[r²SCAN] Rh2SiGe (space group Pmc21), superlattice with 1/1 periodicity: ρ = 8.874 g/cc, mean nearest-neighbour distance = 2.427 Å, lattice constant a = 3.169 Å, b-axis lattice constant = 6.448 Å, c-axis length = 5.613 Å, avg. distance from Ge to its 8 NNs = 2.557 Å